First-principles data

## Al$_2$O$_3$ on InGaZnO$_4$ (both amorphous), O atom (bonded to 1 Ga at 1.80 Å and 2 Zn at 1.98 to 2.00 Å; 3.3 Å from the defect's centre; 1.2 Å into the amorphous InGaZnO4 from the interface) at an O vacancy with added N (charge +3; spin moment 2 μB; 2.7 Å into the amorphous InGaZnO4 from the interface) in a stack
HSE06 ΔSCF results
remark: atoms' shifts narrowly missed their lab check; one small model of the interface; the mean of any spin-split line; includes a wider rearrangement of the stack; atoms move off their sites
defect-induced shift in the O 1s binding energy of the same atom: 1.53 eV

## reaction Ta((CH3)3CN)(N(CH3)2)3(g) + 2 SiCl4(g) + 1/2 H2(g) → TaSi2(s) + CH3C(CH2)CH3(g) + 2 CH3NCH2(g) + 2 HCN(g) + 8 HCl(g)
optB88-vdW//rev-vdW-DF2 results
remark: this method missed its lab check, putting depositions too far uphill
ΔE$_{elec}$ of reaction: 13.32 eV
reaction free energy ΔG(T = 200 °C, p$_i$ = 1 bar for each gas): 5.48 eV
reaction free energy ΔG(T = 300 °C, p$_i$ = 1 bar for each gas): 4.07 eV
reaction free energy ΔG(T = 400 °C, p$_i$ = 1 bar for each gas): 2.65 eV

## Hf$_{0.5}$Zr$_{0.5}$O$_2$:Mn (Pca2₁, 3.12% cation-site substitution, 1.56% of O sites vacant for charge balance), stress-free, one Zr$_{16}$Hf$_{15}$MnO$_{63}$ SQS, most favourable unconstrained ferroelectric reversal path identified in a cell of 32 f.u.
DFT (PBEsol) results
remark: not checked against measurements
polarization switching barrier: 45.3 meV per formula unit

## non-crystalline In-Ga oxide of metal composition In:Ga = 1:5, O atom (bonded to 3 Ga; 2.88 Å from the defect) at interstitial H (charge -1; as H on metal; nearest metals Ga at 1.6 Å, Ga at 2.6 Å, Ga at 3.1 Å, Ga at 3.2 Å and Ga at 3.3 Å)
r2SCAN meta-GGA results
remark: such values missed their lab check; a learned potential made the glass; usually not the lowest form at this charge
¹⁷O NMR quadrupolar coupling parameter C_Q: 5.78 MHz
quadrupole asymmetry parameter η: 0.57